r²SCAN predicts that O interstitial near the amorphous Al₂O₃/amorphous InGa₃Zn₂O₈ interface (6.4 Å into the amorphous InGa3Zn2O8 from interface 2, bonded to 1 O at charge +2, bonded to 1 Ga + 2 In + 1 Zn at charge -2) (remark: one site in one model; shallow levels aren't counted; the defect moves or rebonds away from this site) has a stable charge with the Fermi level at the VBM of amorphous InGa3Zn2O8 of 2 e and a stable charge with the Fermi level at the CBM of amorphous InGa3Zn2O8 of -2 e.